Computed values

Compound; Symmetry; Case; Theory; Remark; Defect relaxation volume for q = 0 [Å³]; Biaxial strain coefficient of the formation energy, (001) plane, tensile strain positive, charge state q = 0 [meV/%]; Formation energy change per unit tensile strain under [100] uniaxial stress, defect charge 0 [meV/%]
β-Ga2O3; C2/m; Zn on Ga's site next to Zn on Ga's site, in its lowest form at each charge; r²SCAN; not checked against measurements; 8.4; -206; -118